{"formula": "O6RhSrY2", "sg": "No. 14", "xc": "HSE", "computed band gap Eg [eV]": 1.87}